Calculated properties

Within DFT (LDA), the Hf2Si (2 1 1) surface (I4/mcm) is found to have a surface energy of 2.4 J m-2. the Ca3Mg9Al8Si12O48 (1 0 0) surface (C2) was studied in DFT (r2SCAN) (remark: may be polar), where its surface energy equals 1.8 J m-2. Within DFT (r2SCAN), the tetragonal Nb4N3 (0 0 1) surface is found to have a surface energy of 1.8 J m-2. the YTl2 (1 1 0) surface (Cmmm) was studied in DFT (r2SCAN), where its surface energy equals 0.8 J m-2. the SrPdGa3 (1 1 1) surface (Cmcm) was studied in DFT-PBEsol, where its surface energy equals 1.1 J m-2. Within DFT (r2SCAN), the Sr7MgAl12O24Se2 (11-23) surface (R3m) (remark: perhaps lowered by a distortion) is found to have a surface energy of 1.4 J m-2. Within DFT-PBEsol, the Ta8Sn (3 0 1) surface (I4/mmm) is found to have a surface energy of 2.4 J m-2. Within r²SCAN+rVV10, the ScCuIn2 (0 1 0) surface (Cmcm) is found to have a surface energy of 1.1 J m-2. The (101) surface of TlAg23S8F8 (P1) was studied in DFT (r2SCAN), where its surface energy equals 0.3 J m-2. The (102) surface of Sm4Cu5P7 (I-42m) was studied in r²SCAN+rVV10, where its surface energy equals 1.1 J m-2. the Ti2GaO (20-21) surface (P6_3/mmc) was studied in DFT-PBEsol, where its surface energy equals 1.5 J m-2. Within r²SCAN+rVV10, the chalcopyrite CdSnAs2 (1 0 0) surface is found to have a surface energy of 0.7 J m-2. Within r²SCAN+rVV10, the C4S6 (1 1 -1) surface (P2_1/c) is found to have a surface energy of 0.2 J m-2. Within r²SCAN+rVV10, the YInTe3 (11-20) surface (R3m) is found to have a surface energy of 0.6 J m-2. the KCuZnTe2 (1 0 5) surface (I-4m2) was studied in DFT (r2SCAN), where its surface energy equals 0.2 J m-2. The (20-21) surface of HfMoNi6 (P-6m2) (no spin) was studied in DFT (r2SCAN), where its surface energy equals 2.5 J m-2. Within DFT (r2SCAN), the DyMg2Cu9 (0001) surface (P6_3/mmc) is found to have a surface energy of 1.4 J m-2. the Nb12InSn3 (1 1 0) surface (Pmmm) was studied in DFT-PBEsol, where its surface energy equals 2.2 J m-2. the Ni3Sn (0 0 1) surface (Pmmn) (spin polarisation off) was studied in DFT (r2SCAN), where its surface energy equals 1.4 J m-2. Within DFT (r2SCAN), the CdIn2Se2S2 (1 1 0) surface (F-43m) (remark: may be polar) is found to have a surface energy of 0.5 J m-2. Within DFT (r2SCAN), the Be8Cd8Si16As31P (0 1 -2) surface (P1) (remark: may be polar) is found to have a surface energy of 0.8 J m-2. the Sc4Ir3Zn (1 1 2) surface (I4/mmm) was studied in DFT (r2SCAN), where its surface energy equals 1.8 J m-2. the K2Si (02-21) surface (R-3m) was studied in r²SCAN+rVV10, where its surface energy equals 0.3 J m-2. the ZrCd7Sb16 (0 2 1) surface (C2) was studied in DFT (r2SCAN), where its surface energy equals 0.3 J m-2. the Bi24OsTe23Se24 (1 0 0) surface (Cm) was studied in r²SCAN+rVV10, where its surface energy equals 0.3 J m-2. the Hf2AgN (0001) surface (P6_3/mmc) was studied in DFT (r2SCAN), where its surface energy equals 1.6 J m-2. Within DFT (r2SCAN), the Mg11Cd4ZnTe16 (1 0 1) surface (I-42m) is found to have a surface energy of 0.3 J m-2. Within r²SCAN+rVV10, the ThW2Si2C (0 0 1) surface (P4/mmm) is found to have a surface energy of 2.0 J m-2. Within DFT (r2SCAN), the Ag2O3 (1 3 0) surface (Fdd2) is found to have a surface energy of 1.1 J m-2. the SrSi4O9 (11-21) surface (P321) was studied in DFT (r2SCAN), where its surface energy equals 1.1 J m-2. the Ba2CdSe3 (1 0 2) surface (Pnma) was studied in r²SCAN+rVV10, where its surface energy equals 0.7 J m-2. The (0001) surface of Al4C2SeS (P3m1) was studied in DFT (r2SCAN), where its surface energy equals 0.0 J m-2.